First-principles data

* Ta3SbO10 (space group Pm, no. 6), uniaxial strain ε = +1.6% along [100]: PBEsol calculated band-gap energy 1.82 eV
* cinnabar-type HgSe (space group P3121), +4.5% biaxial strain in the (10-10) plane: HSE06@PBE calculated band-gap energy 1.20 eV; vs experiment: unstrained HgSe (F-43m): band gap = 0.0 eV (zero-gap material)